DFT results

| Formula | Space group | Case | Theory | Result |
|---|---|---|---|---|
| CsAuSe2S | C2/c | (001) surface, 10.6 Å film | r2SCAN+D3(BJ)+SOC | electron affinity (EA) 3.16 eV |
| Tl2Cu2GeTe4 | Fmm2, no. 42 | (110) surface, 4.1 Å film | r²SCAN | surface formation energy 0.26 J m-2 |